Computed values

compound  system  functional  remark  quadrupole coupling constant C_Q of ¹¹⁵In [MHz]
amorphous InGaZnO4 of low density (5.53 g/cm³)  In atom (bonded to 6 O; 3.51 Å from the defect) at an O vacancy holding one H (charge -1; as H on metal; the missing O was bonded to 2 In and 1 Zn; nearest metals In at 2.0 Å, In at 2.1 Å, Zn at 2.7 Å, Zn at 3.5 Å and In at 3.6 Å)  HSE06 on r2SCAN geometries  such values missed their lab check, which had only other elements; a learned potential made the glass; it may ionize in a larger cell; metals trap two of the electrons, and in HSE06 such forms are almost never as stable as charge +1  -162